rVV10 predicts that C$_{18}$H$_{14}$O$_{2}$Se$_{2}$ in P$\bar{1}$, triclinic (+3% biaxial (001) strain at constant perpendicular cell length) has a theoretical electronic band gap of 0.71 eV.
LDA gives Ag$_{2}$LaPb$_{2}$ in I4/mmm, tetragonal a near-Fermi-level density of states (DOS, window half-width ≈ 0.2 eV) of 0.298 states/eV per atom.
RPA@r²SCAN predicts that Ti4MoCo in Cmmm has a formation energy of -0.12 eV/atom.
PBEsol+SOC gives full-Heusler DyPbPd$_{2}$ a magnetic moment per atom of 1.17 μ_B/atom.
PBEsol gives MgLi2SiS2Se2 in Pm (Pm order with 50% unlike pairs) a theoretical electronic band gap of 2.42 eV.
LDA predicts that NaBaTiBiO6 in F-43m has a CBM effective mass of 0.35 m₀.
HSE06+D3(BJ) predicts that C3H6N8 in P-1 (at 0.5 GPa) has a theoretical electronic band gap of 5.30 eV.
PBEsol+DMFT predicts that V2Cr2Al5 in Immm (+2% biaxial strain in the (001) plane) has a theoretical electronic band gap of 0.00 eV.